With r²SCAN+D3(BJ), we obtain for InGa3S4 [P3m1] a calculated maximum bandgap in the neighbourhood of the Fermi energy of 1.753 eV and a calculated highest occupied to lowest unoccupied eigenvalue gap of 1.753 eV.

Calculations on the (010) surface of Al6As5P [Cm] (6.0 Å film) with GGA-PBE yield an EA of 5.0 eV.

With LDA, we obtain for the (110) surface of NaTlGeF6 [F-43m] (8.8-Å-thick slab) an EA of 2.8 eV.

Calculations on the (001) surface of alpha-MoSi2 (7.8-Å-thick slab) with PET-OMat-S (machine-learned potential) yield an E_surf of 2.1 J/m^2.

Experiment gives BN (c-BN (cubic)) a formation enthalpy of -266.8 kJ/mol (298 K, fluorine bomb calorimetry). Calculations on BN [Fmm2] with rev-vdW-DF2 yield an enthalpy of formation of -1.4 eV/atom.

Calculations on the (100) surface of SrZnPF [P4/nmm] (8.1-Å-thick slab) with vdW-DF2 yield an EA of 2.4 eV.

Calculations on HfSiN2O [Cc] with LDA yield an avg. distance from Hf to its 4 NNs of 2.036 angstrom.

With PBE0@PBE, we obtain for the (100) surface of ordered GeS0.75Se1.25 [C2] (15.3-Å-thick slab) a calculated bandgap of 3.0 eV.

Calculations on the (100) surface of Zr5C2N3 [C2/m] (14.6 Å film) with GGA-PBE yield a density of states N(E) averaged over approximately E_F ± 0.2 eV of 0.250 states/eV per atom.

Calculations on a sheet of PdSeO3 with LDA yield a valence band maximum below the vacuum level of 5.7 eV.

With PBE+D3(BJ), we obtain for a Sb dopant on a Mo site (site 2 of 2) in ordered W0.25Mo0.75S2 [P-6m2] (1 of 12 replaced) a total spin magnetic moment of the cell of 0.948 μB and a maximum site-projected spin moment of 0.187 μB.

With rev-vdW-DF2, we obtain for Cd2ZnS2Se [I-4m2] (remark: doubtful: it includes the strain energy of another functional's geometry) an enthalpy of formation of -0.7 eV/atom.

With PET-MAD-S 1.6 (machine-learned potential), we obtain for a neutral N vacancy (site 2 of 2) in TaNbN [Cm] (27-atom cell, from the pure elements) an energy of formation of 3.9 eV.

With SevenNet-l3i5 (machine-learned potential), we obtain for Tl3AsSe2S [Cm] an average volume per atom of 31 Å³/atom.

Calculations on a neutral N interstitial defect in ordered Hf0.875Zr0.125C [P4/mmm] (32-atom supercell, elemental reference states) with revPBE (remark: doubtful: it includes the strain energy of another functional's geometry) yield an energy of formation of 3.4 eV.

Calculations on ordered InTe0.5Se0.25S0.25 [Pm] with MACE-MPA-0+D3(BJ) (machine-learned potential) yield an average volume per atom of 32 Å³/atom.

In the lab, SrTiO3 (Pm-3m) shows an electron affinity of 3.9 eV. With r²SCAN, we obtain for the (100) surface of tetragonal SrTiO3 (11.1-Å-thick slab) an EA of 3.6 eV.

Calculations on a neutral H interstitial in Na3HfF8 [Cmcm] (24-atom cell, from the pure elements) with SevenNet-l3i5 (machine-learned potential) yield an energy of formation of -3.6 eV.

With LDA, we obtain for a neutral Cu interstitial in BaClBr [P4/nmm] (24-atom cell) a calculated maximum bandgap in the neighbourhood of the Fermi energy of 1.750 eV and a calculated highest occupied to lowest unoccupied eigenvalue gap of 0.000 eV.

With PET-MAD-S 1.6 (machine-learned potential), we obtain for the neutral C vacancy (next to 3 Ta and 3 Zr) in ZrTa2C3 [P-3m1] (24-atom supercell, elemental reference states) an energy of formation of 1.3 eV.

With GGA-PBE, we obtain for Li2TaNbS6 [Pmc21] a lattice parameter a of 3.471 angstrom, a lattice parameter b of 15.36 angstrom and a unit cell dimension c of 7.853 angstrom.

Calculations on the neutral Cr vacancy in CrO3 [Ama2] (32-site supercell, μ_O at the O-rich limit) with rVV10 yield an energy of formation of 2.0 eV.

With GGA-PBE, we obtain for neutral antisite C on the Si sublattice (site 2 of 4) in ordered Ge0.5Si2Sn0.5C2 [P3m1] (30 atoms/cell) an average outward movement of the atoms coordinating the defect site of -0.261 angstrom and a maximum atomic displacement in the host lattice of 0.276 angstrom.

Calculations on the (11-20) surface of ScVNO [R3m] (4.5-Å-thick slab) with GGA-PBEsol (remark: doubtful) yield an E_surf of 2.2 J/m^2.

As measured, CrBr3 (R-3) has a saturation moment per atom of 0.75 μB. Calculations on rhombohedral CrBr3 with TPSS yield a magnetization M of 0.8 μB per atom.

Calculations on Ag2Ti3TeP6O24 [R3] with HSE06+D3(BJ) yield a calculated bandgap of 3.4 eV.

With HSE, we obtain for neutral antisite Ga on the In sublattice in InGa2As3 [Cm] (biaxial ε_∥ = +0.8% in (10-10) ({211} in cubic indices), 24 atoms/cell) (remark: doubtful: the step to a band edge, which was taken from another method's bands, may not hold here) a calculated maximum bandgap in the neighbourhood of the Fermi energy of 0.519 eV and a calculated highest occupied to lowest unoccupied eigenvalue gap of 0.519 eV.

With r²SCAN, we obtain for an Al dopant on a Hg site in ordered Cd0.75Hg0.25S [Amm2] (1 of 4 replaced) a calculated maximum bandgap in the neighbourhood of the Fermi energy of 1.119 eV and a calculated highest occupied to lowest unoccupied eigenvalue gap of 0.000 eV.

Calculations on the (110) surface of β1-Cu3Al (8.3-Å-thick slab) with r²SCAN (remark: doubtful: it includes the strain energy of another functional's geometry) yield an E_surf of 1.6 J/m^2.

With LDA, we obtain for a 2D sheet of HfSSe [P3m1] (5-layer slab) (remark: doubtful) an EA of 5.5 eV.

Calculations on the (010) surface of SnGe2Se3 [Cm] (8.0-Å-thick slab) with GGA-PBEsol yield an E_surf of 0.3 J/m^2.

Calculations on CaCo2As2 [I4/mmm] with GGA-PBE yield a magnetization M of 0.3 μB per atom.